Calculated properties

[ωB97X-D3(BJ)] gaseous PhSH⁺, doublet, cation of: benzenethiol: bond length r(C-S) = 1.688 Å, bond length r(S-H) = 1.348 Å, shortest C–C bond distance = 1.376 Å, largest bonded C–C distance = 1.434 Å, bond length r(C-H) = 1.093 Å